Task: estimate the PBEsol result for Li2CaI4 [No. 12].
Answer: static relative permittivity 6.2